formula	case	functional	minimum Ta–Ta distance within the cluster [Å]	closest contact with a surface H atom [Å]	Bader net charge on the supported cluster (positive = electron-deficient) [e]	Hirshfeld net spin population N↑ − N↓ of the cluster [μ_B]	adhesion energy from a single-point free-cluster reference at the supported geometry (positive if bound) [eV]
a 5-atom Ta cluster on β-Si3N4(10-10) with 4.5 NH2 and 4.5 NH per nm²	lowest heaped or upright form	r2SCAN+rVV10	2.50	2.09	0.41	0.9	4.31